DFT results

| Compound | Space group | Method | Remark | Energy relative to the composition-weighted average of Sr2GaSbO6 and Ca2GaSbO6 in their I4/m forms [meV atom⁻¹] |
|---|---|---|---|---|
| SrCaGaSbO6 | I-4, tetragonal | r2SCAN+D3(BJ) | doubtful: the cell and its end members may not have kept one structure | 5.103 |